Calculated properties

When SnZnRhIr [#216] is calculated with PET-MAD-S 1.6 (machine-learned potential), the bulk modulus is 175 GPa.